DFT results

Crystal, Space group, Theory, Remark, Excess enthalpy over a mechanical mixture of C2 HfZrI4Cl2 and C2 HfZrBr4Cl2 [meV atom⁻¹]
ZrHfIBr3Cl2, P1, DFT (LDA), doubtful: it includes the strain energy of another functional's geometry, 5.976